Crystal & Symmetry & Case & Theory & Substitutional energy [eV] \\
\hline
ordered Cd₀.₅Zn₀.₅O & P3m1 & aluminum dopant on a zinc site, ε_biaxial = -2.4%, strain plane (0001) in the ordered-cell basis, doping level 1/9 & PET-OMat-S+D3(BJ) (machine-learned potential) & -3.7 \\
Rb2TeS & P3 & Bi substituting for Te (site 3 of 3), 1 in 9 & PET-OMat-S (machine-learned potential) & 1.7 \\